DFT results

When an O atom (neighbours Zn at 2.03 Å (which has 4 O), In at 2.15 Å (5 O), In at 2.28 Å (5 O), In at 2.32 Å (5 O); 2.6 Å from the defect) at an O vacancy (charge +2; the missing O was bonded to 4 In and 1 Zn; nearest metals Zn at 2.2 Å, In at 2.5 Å, In at 2.6 Å, In at 2.7 Å and In at 2.8 Å) in a-InZnO (In:Zn = 5:1) (broadened by 1 eV, energy scale aligned to the experimental peak of ZnO) is calculated with r²SCAN with half a core hole (remark: such values missed their lab check; a learned potential made the glass), the O K-edge absorption onset at a cross section of 0.25 Mb is 531.15 eV, the O K-edge XAS intensity-weighted average energy (IWAE, 528–548 eV) is 538.08 eV, the O K-edge NEXAFS peak position (1st of 3) is 533.9 eV, the O K-edge photoabsorption peak location (no. 2 of 3) is 536.6 eV and the E_peak (O K-edge absorption, peak 3 of 3) is 543.3 eV. When an O atom (neighbours Ga at 1.84 Å (which has 4 O), Zn at 1.98 Å (4 O), Zn at 2.04 Å (4 O), Zn at 2.21 Å (4 O)) in a-GaZnO (Ga:Zn = 1:1) (defect-free, melt-quenched sample 1, broadened by 1 eV, energy scale aligned to the experimental peak of ZnO) is calculated with r²SCAN with a full core hole (remark: such values missed their lab check; a learned potential made the glass), the O K-edge absorption onset at a cross section of 0.25 Mb is 532.57 eV, the O K-edge XAS intensity-weighted average energy (IWAE, 528–548 eV) is 538.56 eV, the O K-edge NEXAFS peak position (1st of 2) is 534.6 eV and the O K-edge photoabsorption peak location (no. 2 of 2) is 544.9 eV. When an O atom (neighbours Ga at 1.88 Å (which has 4 O), In at 2.01 Å (4 O), Zn at 2.05 Å (4 O)) in underdense amorphous InGaZnO4 of density 5.53 g/cm³ (defect-free, melt-quenched sample 7, broadened by 1 eV, energy scale aligned to the experimental peak of ZnO) is calculated with r²SCAN with a full core hole (remark: such values missed their lab check; a learned potential made the glass), the O K-edge absorption onset at a cross section of 0.25 Mb is 530.62 eV, the O K-edge XAS intensity-weighted average energy (IWAE, 528–548 eV) is 538.25 eV, the O K-edge NEXAFS peak position (1st of 5) is 531.1 eV, the O K-edge photoabsorption peak location (no. 2 of 5) is 534.5 eV, the E_peak (O K-edge absorption, peak 3 of 5) is 537.2 eV and the energy position of peak 4 of 5 in the O K-edge X-ray absorption near-edge structure is 541.2 eV. We ran LAK with a full core hole on r²SCAN geometries on an O atom (neighbours Ga at 1.83 Å (which has 4 O), Zn at 2.04 Å (4 O), In at 2.13 Å (5 O), Zn at 2.32 Å (4 O); 2.01 Å from the defect) at an O vacancy (charge +2; the missing O was bonded to 1 In, 1 Ga and 2 Zn; nearest metals Zn at 1.9 Å, In at 2.4 Å, Zn at 2.8 Å, Ga at 2.8 Å and Ga at 3.6 Å) in amorphous indium gallium zinc oxide with an atomic ratio of In:Ga:Zn = 2:1:1 (broadened by 1 eV, energy scale aligned to the experimental peak of ZnO) (remark: such values missed their lab check; a learned potential made the glass; includes a lasting rearrangement of the glass) and found that its O K-edge absorption onset at a cross section of 0.25 Mb is 532.16 eV, its O K-edge XAS intensity-weighted average energy (IWAE, 528–548 eV) is 538.33 eV and its photon energy hν of the single maximum in the O K-edge photoabsorption cross-section is 535.1 eV.